Simulation summary

| crystal | symmetry | system | theory | remark | result |
|---|---|---|---|---|---|
| 1T-SiTe2 | - | - | DFT-LDA | - | lowest zone-center optical phonon frequency (negative if imaginary) 83.47 cm⁻¹ |
| Pd5 Sn1 | C2/m, No. 12 | - | HSE06 hybrid DFT | - | lowest zone-center optical phonon frequency (negative if imaginary) 76.86 cm⁻¹ |
| Br2 Cl1 I3 Rb2 Zr1 | Cm, No. 8 | +1% uniaxial strain along [001] | DFT (PBEsol) | - | lowest zone-center optical phonon frequency (negative if imaginary) 18.00 cm⁻¹; mean clamped-ion dielectric constant 3.942; zero-frequency electronic refractive index (directional average) 1.985 |
| Al1 In2 N5 Y2 | R-3m, No. 166 | +1.5% shear strain between [0001] and [11-20] | r2SCAN meta-GGA | - | lowest zone-center optical phonon frequency (negative if imaginary) 76.83 cm⁻¹; mean clamped-ion dielectric constant 7.792; zero-frequency electronic refractive index (directional average) 2.791 |
| NiCu3Ag2 | P-3m1 | +2% uniaxial strain along [0001] | r2SCAN meta-GGA | - | lowest zone-center optical phonon frequency (negative if imaginary) 43.66 cm⁻¹ |
| ordered HgSe0.75S0.25 | Amm2, No. 38 | -1.5% uniaxial strain along [010] | Stillinger-Weber (force field) | - | lowest zone-center optical phonon frequency (negative if imaginary) 18.07 cm⁻¹ |
| As1 O4 Sc1 | Cmmm, No. 65 | - | MACE-MPA-0 (machine-learned potential) | - | lowest zone-center optical phonon frequency (negative if imaginary) 126.9 cm⁻¹ |
| ordered Zn0.5Hg0.5Se | Cm, No. 8 | -1% uniaxial strain along [001] | DFT (PBEsol) | - | lowest zone-center optical phonon frequency (negative if imaginary) 19.31 cm⁻¹ |
| Al1 Cu1 Nb1 Ni1 | F-43m, No. 216 | on the lattice of ZrNiCuAl | MACE-MPA-0 (machine-learned potential) | - | lowest zone-center optical phonon frequency (negative if imaginary) 103.6 cm⁻¹ |
| Mg3 Mn3 Se4 Te2 | P3m1, No. 156 | +1% biaxial strain in the (0001) plane | r2SCAN meta-GGA | not the ground state | lowest zone-center optical phonon frequency (negative if imaginary) 24.46 cm⁻¹ |
| O2 Si1 | C2, No. 5 | -0.8% biaxial strain in the (010) plane | r2SCAN meta-GGA | - | lowest zone-center optical phonon frequency (negative if imaginary) 37.61 cm⁻¹ |
| Cd1 Pb3 S2 Se2 | R3m, No. 160 | - | PET-MAD-S 1.6 (machine-learned potential) | - | lowest zone-center optical phonon frequency (negative if imaginary) 36.13 cm⁻¹ |